Computed values

With r²SCAN+D3(BJ)-ATM, we obtain for a neutral Se vacancy (V_Se) (site 2 of 5) in SnZr4Se5Te5 (space group No. 156) (simulation box of 45 atoms) an average DOS within approximately ±0.4 eV of the Fermi level of 0.309 states/eV per atom.
With HISS, we obtain for the (110) surface of Co4Ga3Al (space group P4/mmm) (6.0 Å film) a work function φ of 4.7 eV.
With DFT (PBEsol), we obtain for Ta incorporated on the Zr sublattice (Ta_Zr) in VTi3Zr2C6 (space group No. 123) (1/8 substitution) an average DOS within approximately ±0.4 eV of the Fermi level of 0.290 states/eV per atom.
With DFT (PBEsol), we obtain for ZnMnSr2O2S2 (space group No. 8) a theoretical largest gap near EF of 1.203 eV and a theoretical ε(lowest unoccupied) − ε(highest occupied) of 1.203 eV.
With DFT (PBEsol), we obtain for the (010) surface of CdZn4S2Te3 (space group Cm) (6.2 Å film) a theoretical min. direct gap of 1.925 eV.
With HISS, we obtain for the Pb2SrTe3(11-20) surface (space group No. 164) (film 11.5 angstroms in thickness) a theoretical VBM–CBM gap of 1.5 eV.
With r2SCAN meta-GGA, we obtain for Mo2WGe4Si2 (space group No. 42) an a-axis length of 4.648 angstrom, a lattice constant b of 8.062 angstrom and a c-axis lattice parameter of 13.93 angstrom.
Calculations on Y incorporated on the Ta sublattice (Y_Ta) in A15 AuTa3 (space group No. 223) (1/24 substitution) with DFT (PBEsol) yield an average DOS within approximately ±0.4 eV of the Fermi level of 1.043 states/eV per atom.